MgSiO3 post-perovskite (Cmcm) was studied in r²SCAN, where its min. optical phonon freq. at Γ (imag. as negative) equals 205.4 cm^-1, its directionally averaged lattice thermal conductivity κL at room temperature equals 16.55 W m⁻¹ K⁻¹ and its directionally averaged lattice thermal conductivity at room temperature without isotope scattering equals 16.83 W m⁻¹ K⁻¹. As measured, MgSiO3 (enstatite, Pbca) has a thermal conductivity of 4.5 W/(m K) (298 K, average of literature measurements, mostly 20-35 C). Mn5Si (Cmmm) (at a pressure of 4 GPa) was studied in GGA-PBEsol, where its min. optical phonon freq. at Γ (imag. as negative) equals 142.1 cm^-1. YTiN2 (R-3m) was studied in PET-OMat-S (machine-learned potential), where its min. optical phonon freq. at Γ (imag. as negative) equals 161.6 cm^-1. CeFeGe3 (I4mm) (-1% [001] uniaxial strain) was studied in GGA-PBEsol, where its min. optical phonon freq. at Γ (imag. as negative) equals 108.2 cm^-1. CsKPdSi2 (P-6m2) was studied in rev-vdW-DF2, where its min. optical phonon freq. at Γ (imag. as negative) equals 16.44 cm^-1. Within GGA-PBEsol, MnAlF5 (Immm) is found to have a min. optical phonon freq. at Γ (imag. as negative) of 36.02 cm^-1. BeHg4Se5 (I-4) (-2% equibiaxial strain in (001)) was studied in PET-OMAD-S (machine-learned potential), where its min. optical phonon freq. at Γ (imag. as negative) equals 24.66 cm^-1. Within PET-MAD-S 1.6 (machine-learned potential), SrLaGa4 (I-4m2) is found to have a min. optical phonon freq. at Γ (imag. as negative) of 33.83 cm^-1. TaP (I41md) (+0.8% equibiaxial strain in (001)) was studied in GGA-PBEsol, where its min. optical phonon freq. at Γ (imag. as negative) equals 142.3 cm^-1. gamma-Ni2SiO4 (+3% equibiaxial strain in (111)) was studied in r²SCAN, where its min. optical phonon freq. at Γ (imag. as negative) equals 154.4 cm^-1. Within r²SCAN, Y2SSe2 (Immm) is found to have a min. optical phonon freq. at Γ (imag. as negative) of 92.97 cm^-1, a directionally averaged lattice thermal conductivity κL at room temperature of 7.774 W m⁻¹ K⁻¹ and a directionally averaged lattice thermal conductivity at room temperature without isotope scattering of 7.909 W m⁻¹ K⁻¹. Within HSE, LaCu2InO4 (P-3m1) (+1.5% equibiaxial strain in (0001)) is found to have a min. optical phonon freq. at Γ (imag. as negative) of 32.50 cm^-1.